| compound | theory | remark | E(triplet) − E(singlet) [kJ mol⁻¹] |
|---|---|---|---|
| gaseous RhH(O)(CO)3 | PBE0-D3(BJ)//ωB97X-D3(BJ) | a species has a lower, rearranged form | 40.2 |